Simulation summary

According to PBEsol, the Sc4InN5 (100) surface [C2/m, No. 12] (slab thickness = 9.2 Å) has a WF of 3.52 eV. According to GFN1-xTB (tight binding), Mo3SnS8 [P-6m2] (remark: doubtful: it relaxed to a cell whose proportions differ from the given one's by over 8%) has a density of electronic states g(E) within roughly 0.4 eV on either side of the Fermi level of 0.043 states/eV per atom. According to MACE-MPA-0 (machine-learned potential), a 2D sheet of As2Sb2SeTe2S3 has a heat of formation of -0.10 eV atom⁻¹. At the PBEsol level, the NbS2 (100) surface [P42/mnm, No. 136] (slab thickness = 12.0 Å) shows a WF of 5.49 eV.